formula & case & theory & remark & E$_{form}$^eff (T = 300 °C, vs. bulk crystal at exact stoichiometry) [eV] \\
\hline
single Al adatom on the Al-terminated (001) surface of D0_22-Al$_3$Ta & non-reconstructed surface, lowest-γ termination & PBEsol & not checked against measurements; this ideal face wouldn't be stable in equilibrium & 0.10 \\